Calculated properties

At the DFT-PBEsol level, MgW2MoN6 [R3m] shows a formation energy from the elements of -0.72 eV/atom.
According to DFT (r2SCAN), V4Fe8Ga3Si [Pm-3m] has a formation energy from the elements of -0.21 eV/atom.